Simulation summary

antipolar orthorhombic (Pbca) Hf0.5Zr0.5O2 with La on 12.5% of the cation sites, Ge on 6.25% of the cation sites and compensating vacancies on 3.12% of the O sites, stress-free, one quasi-random Hf13Zr13La4Ge2O62 cell by LDA (remark: not checked against measurements) → shortest edge of the pseudocubic cell 5.043 Å, middle edge of the pseudocubic cell 5.099 Å, longest edge of the pseudocubic cell 5.200 Å
antipolar orthorhombic (Pbca) Hf0.5Zr0.5O2 with Gd on 6.25% of the cation sites and compensating vacancies on 1.56% of the O sites, clamped to the polar phase's (111) plane at 0% biaxial strain, in its own lowest orientation, one quasi-random Hf15Zr15Gd2O63 cell by PBEsol (remark: not checked against measurements) → shortest edge of the pseudocubic cell 5.032 Å, middle edge of the pseudocubic cell 5.090 Å, longest edge of the pseudocubic cell 5.250 Å
antipolar orthorhombic (Pbca) HfO2 with uncompensated vacancies on 6.25% of the O sites, stress-free, Hf32O60 cell by r2SCAN+rVV10 (remark: not checked against measurements) → shortest edge of the pseudocubic cell 4.985 Å, middle edge of the pseudocubic cell 5.004 Å, longest edge of the pseudocubic cell 5.226 Å
t-phase (P42/nmc) ZrO2 with Al and Ge dopants on 12.5% and 6.25% of the cation sites and compensating vacancies on 3.12% of the O sublattice, relaxed lattice parameters and positions (zero stress), one Zr26Al4Ge2O62 SQS, no configurational averaging by r2SCAN+rVV10 (remark: not checked against measurements; the tetragonal cell is distorted, and is tetragonal only on average) → shortest edge of the pseudocubic cell 5.035 Å, middle edge of the pseudocubic cell 5.043 Å, longest edge of the pseudocubic cell 5.180 Å
monoclinic (P21/c) HfO2 with Mg on 3.12% of the cation sites and compensating vacancies on 1.56% of the O sites, clamped to the polar phase's (001) plane at -1% biaxial strain, in its own lowest orientation, one quasi-random Hf31MgO63 cell by LDA (remark: not checked against measurements) → shortest edge of the pseudocubic cell 4.925 Å, middle edge of the pseudocubic cell 5.122 Å, longest edge of the pseudocubic cell 5.254 Å
tetragonal (P42/nmc) HfO2 with uncompensated vacancies on 3.12% of the O sites, clamped to the polar phase's (001) plane at 0% biaxial strain, in its own lowest orientation, Hf32O62 cell by r2SCAN (remark: not checked against measurements; the tetragonal cell has distorted in this method) → shortest edge of the pseudocubic cell 5.028 Å, middle edge of the pseudocubic cell 5.084 Å, longest edge of the pseudocubic cell 5.245 Å
ZrO2 in space group Pca2₁ (No. 29), in-plane cell vectors of the polar phase's (111) plane scaled by -3% biaxial strain, own orientation of lowest energy by r2SCAN+rVV10 (remark: not checked against measurements) → shortest edge of the pseudocubic cell 5.017 Å, middle edge of the pseudocubic cell 5.029 Å, longest edge of the pseudocubic cell 5.199 Å
Sr-substituted m-phase HfO2 (P21/c) with a Sr cation fraction of 3.12% and a compensating O-vacancy fraction of 1.56%, coherent with the (001) plane of the polar phase at +1% biaxial strain, in its own most stable orientation, one SQS supercell (Hf31SrO63) by r2SCAN (remark: not checked against measurements) → shortest edge of the pseudocubic cell 5.086 Å, middle edge of the pseudocubic cell 5.253 Å, longest edge of the pseudocubic cell 5.312 Å
baddeleyite-type (P21/c) HfO2 with Ca substituting 3.12% of the cations, dopant-compensating vacancies on 1.56% of the O sites and additional uncompensated vacancies on 1.56% of the O sites, relaxed lattice parameters and positions (zero stress), one Hf31CaO62 SQS, no configurational averaging by r2SCAN+rVV10 (remark: not checked against measurements) → shortest edge of the pseudocubic cell 5.099 Å, middle edge of the pseudocubic cell 5.184 Å, longest edge of the pseudocubic cell 5.268 Å
m-HfO2 (space group P21/c) with substitutional Gd at 12.5% and Ce at 6.25% of cation sites plus charge-compensating vacancies at 3.12% of O sites, relaxed lattice parameters and positions (zero stress), one Hf26Gd4Ce2O62 SQS, no configurational averaging by r2SCAN (remark: not checked against measurements) → shortest edge of the pseudocubic cell 5.210 Å, middle edge of the pseudocubic cell 5.215 Å, longest edge of the pseudocubic cell 5.382 Å
baddeleyite-type (P21/c) Hf0.5Zr0.5O2 with Y substituting 6.25% of the cations, dopant-compensating vacancies on 1.56% of the O sites and additional uncompensated vacancies on 1.56% of the O sites, relaxed lattice parameters and positions (zero stress), one Hf15Zr15Y2O62 SQS, no configurational averaging by r2SCAN+rVV10 (remark: not checked against measurements; a structure wasn't relaxed in its final electronic state) → shortest edge of the pseudocubic cell 5.138 Å, middle edge of the pseudocubic cell 5.213 Å, longest edge of the pseudocubic cell 5.299 Å
Sr:ZrO2 in the antipolar Pbca phase, 3.12 cation% Sr, with compensating V_O on 1.56% of O sites, coherent with the (111) plane of the polar phase at +3% biaxial strain, in its own most stable orientation, one SQS supercell (Zr31SrO63) by r2SCAN (remark: not checked against measurements) → shortest edge of the pseudocubic cell 5.141 Å, middle edge of the pseudocubic cell 5.178 Å, longest edge of the pseudocubic cell 5.349 Å
monoclinic P21/c Hf0.5Zr0.5O2 doped with 18.8% Si on the cation sites, relaxed lattice parameters and positions (zero stress), one Hf13Zr13Si6O64 SQS, no configurational averaging by PBEsol (remark: not checked against measurements; the monoclinic phase is strongly distorted) → shortest edge of the pseudocubic cell 5.034 Å, middle edge of the pseudocubic cell 5.055 Å, longest edge of the pseudocubic cell 5.322 Å
tetragonal (P42/nmc) HfO2, clamped to the polar phase's (001) plane at -2% biaxial strain, in its own lowest orientation by r2SCAN (remark: not checked against measurements) → shortest edge of the pseudocubic cell 4.929 Å, middle edge of the pseudocubic cell 5.142 Å, longest edge of the pseudocubic cell 5.221 Å
Ba:HfO2 in the antipolar Pbca phase, 3.12 cation% Ba, with compensating V_O on 1.56% of O sites, coherent with the (001) plane of the polar phase at +3% biaxial strain, in its own most stable orientation, one SQS supercell (Hf31BaO63) by r2SCAN+rVV10 (remark: not checked against measurements) → shortest edge of the pseudocubic cell 4.890 Å, middle edge of the pseudocubic cell 5.170 Å, longest edge of the pseudocubic cell 5.410 Å
Ga-substituted m-phase ZrO2 (P21/c) with a Ga cation fraction of 6.25% and a compensating O-vacancy fraction of 1.56%, coherent with the (001) plane of the polar phase at -1% biaxial strain, in its own most stable orientation, one SQS supercell (Zr30Ga2O63) by r2SCAN (remark: not checked against measurements) → shortest edge of the pseudocubic cell 5.011 Å, middle edge of the pseudocubic cell 5.228 Å, longest edge of the pseudocubic cell 5.352 Å
ZrO2:La,Ga (antipolar Pbca, La = 6.25% of cations, Ga = 6.25% of cations, compensating V_O = 3.12% of O sites), relaxed lattice parameters and positions (zero stress), one Zr28La2Ga2O62 SQS, no configurational averaging by PBEsol (remark: not checked against measurements) → shortest edge of the pseudocubic cell 5.067 Å, middle edge of the pseudocubic cell 5.122 Å, longest edge of the pseudocubic cell 5.217 Å
(Y, Ta) co-doped monoclinic ZrO2 (P21/c) with 6.25% Y and 6.25% Ta on the cation sites, coherent with the (001) plane of the polar phase at 0% biaxial strain, in its own most stable orientation, one SQS supercell (Zr28Y2Ta2O64) by r2SCAN+rVV10 (remark: not checked against measurements) → shortest edge of the pseudocubic cell 5.069 Å, middle edge of the pseudocubic cell 5.274 Å, longest edge of the pseudocubic cell 5.276 Å
monoclinic (P21/c) ZrO2 with Tb on 6.25% of the cation sites and compensating vacancies on 1.56% of the O sites, stress-free, one quasi-random Zr30Tb2O63 cell by HSE06 (remark: not checked against measurements) → shortest edge of the pseudocubic cell 5.185 Å, middle edge of the pseudocubic cell 5.208 Å, longest edge of the pseudocubic cell 5.348 Å
m-Hf0.5Zr0.5O2 (space group P21/c) with substitutional La at 6.25% and Ge at 3.12% of cation sites plus charge-compensating vacancies at 1.56% of O sites, relaxed lattice parameters and positions (zero stress), one Zr15Hf14La2GeO63 SQS, no configurational averaging by r2SCAN+rVV10 (remark: not checked against measurements) → shortest edge of the pseudocubic cell 5.141 Å, middle edge of the pseudocubic cell 5.206 Å, longest edge of the pseudocubic cell 5.320 Å
monoclinic (P21/c) Hf0.5Zr0.5O2 with Y on 6.25% of the cation sites and Ta on 6.25% of the cation sites, clamped to the polar phase's (001) plane at 0% biaxial strain, in its own lowest orientation, one quasi-random Hf14Zr14Y2Ta2O64 cell by PBEsol (remark: not checked against measurements) → shortest edge of the pseudocubic cell 5.044 Å, middle edge of the pseudocubic cell 5.247 Å, longest edge of the pseudocubic cell 5.276 Å
monoclinic (P21/c) ZrO2 with Se on 1.56% of the anion sites, σ = 0, Zr32O63Se supercell by HSE06 (remark: not checked against measurements) → shortest edge of the pseudocubic cell 5.160 Å, middle edge of the pseudocubic cell 5.245 Å, longest edge of the pseudocubic cell 5.292 Å
t-phase (P42/nmc) Hf0.5Zr0.5O2 with Ga and Sc dopants on 6.25% and 6.25% of the cation sites and compensating vacancies on 3.12% of the O sublattice, relaxed lattice parameters and positions (zero stress), one Hf14Zr14Ga2Sc2O62 SQS, no configurational averaging by LDA (remark: not checked against measurements) → shortest edge of the pseudocubic cell 5.019 Å, middle edge of the pseudocubic cell 5.026 Å, longest edge of the pseudocubic cell 5.030 Å
antipolar orthorhombic (Pbca) HfO2 with Ca on 3.12% of the cation sites and compensating vacancies on 1.56% of the O sites, clamped to the polar phase's (001) plane at +3% biaxial strain, in its own lowest orientation, one quasi-random Hf31CaO63 cell by PBEsol (remark: not checked against measurements) → shortest edge of the pseudocubic cell 4.886 Å, middle edge of the pseudocubic cell 5.172 Å, longest edge of the pseudocubic cell 5.389 Å
Ge:Hf0.5Zr0.5O2 in the antipolar Pbca phase, 6.25 cation% Ge, coherent with the (001) plane of the polar phase at -2% biaxial strain, in its own most stable orientation, one SQS supercell (Hf15Zr15Ge2O64) by LDA (remark: not checked against measurements) → shortest edge of the pseudocubic cell 4.877 Å, middle edge of the pseudocubic cell 5.056 Å, longest edge of the pseudocubic cell 5.110 Å
Ca-substituted m-phase HfO2 (P21/c) with a Ca cation fraction of 6.25% and a compensating O-vacancy fraction of 3.12%, coherent with the (111) plane of the polar phase at +2% biaxial strain, in its own most stable orientation, one SQS supercell (Hf30Ca2O62) by PBEsol (remark: not checked against measurements) → shortest edge of the pseudocubic cell 4.965 Å, middle edge of the pseudocubic cell 5.125 Å, longest edge of the pseudocubic cell 5.298 Å
non-polar orthorhombic (Pbcn) HfO2 with La on 6.25% of the cation sites and compensating vacancies on 1.56% of the O sites, stress-free, one quasi-random Hf30La2O63 cell by r2SCAN+rVV10 (remark: not checked against measurements) → shortest edge of the pseudocubic cell 4.963 Å, middle edge of the pseudocubic cell 5.220 Å, longest edge of the pseudocubic cell 5.665 Å
La-substituted m-phase HfO2 (P21/c) with a La cation fraction of 18.8% and a compensating O-vacancy fraction of 4.69%, relaxed lattice parameters and positions (zero stress), one Hf26La6O61 SQS, no configurational averaging by HSE06 (remark: not checked against measurements) → shortest edge of the pseudocubic cell 5.240 Å, middle edge of the pseudocubic cell 5.271 Å, longest edge of the pseudocubic cell 5.372 Å
P21/c-phase Hf0.5Zr0.5O2 doped with germanium (6.25% of cations) and containing uncompensated oxygen vacancies (1.56% of oxygen sites), relaxed lattice parameters and positions (zero stress), one Hf15Zr15Ge2O63 SQS, no configurational averaging by r2SCAN+rVV10 (remark: not checked against measurements) → shortest edge of the pseudocubic cell 5.101 Å, middle edge of the pseudocubic cell 5.186 Å, longest edge of the pseudocubic cell 5.296 Å
P42/nmc tetragonal Hf0.5Zr0.5O2, Al on 12.5% of cation sites, compensating O vacancies on 3.12% of O sites, coherent with the (111) plane of the polar phase at -2% biaxial strain, in its own most stable orientation, one SQS supercell (Hf14Zr14Al4O62) by PBEsol (remark: not checked against measurements; the tetragonal cell is distorted, and is tetragonal only on average) → shortest edge of the pseudocubic cell 5.016 Å, middle edge of the pseudocubic cell 5.049 Å, longest edge of the pseudocubic cell 5.125 Å
(Al, Nb) co-doped monoclinic ZrO2 (P21/c) with 12.5% Al and 12.5% Nb on the cation sites, relaxed lattice parameters and positions (zero stress), one Zr24Al4Nb4O64 SQS, no configurational averaging by HSE06 (remark: not checked against measurements) → shortest edge of the pseudocubic cell 5.076 Å, middle edge of the pseudocubic cell 5.086 Å, longest edge of the pseudocubic cell 5.319 Å
t-phase (P42/nmc) ZrO2 with Al and Si dopants on 6.25% and 3.12% of the cation sites and compensating vacancies on 1.56% of the O sublattice, relaxed lattice parameters and positions (zero stress), one Zr29Al2SiO63 SQS, no configurational averaging by r2SCAN (remark: not checked against measurements; the tetragonal cell is distorted, and is tetragonal only on average) → shortest edge of the pseudocubic cell 5.076 Å, middle edge of the pseudocubic cell 5.080 Å, longest edge of the pseudocubic cell 5.205 Å